formula & space group & functional & remark & mixing energy relative to Sr$_{2}$SnO$_{4}$ and Ca$_{2}$SnO$_{4}$ in the I4/mmm structure [meV atom⁻¹] \\
\hline
SrCaSnO$_{4}$ & No. 63 & SevenNet-l3i5 (machine-learned potential) & doubtful: the cell and its end members may not have kept one structure & 9.060 \\
Sr$_{3}$CaSn$_{2}$O$_{8}$ & No. 38 & SevenNet-l3i5 (machine-learned potential) & doubtful: the cell and its end members may not have kept one structure & 6.024 \\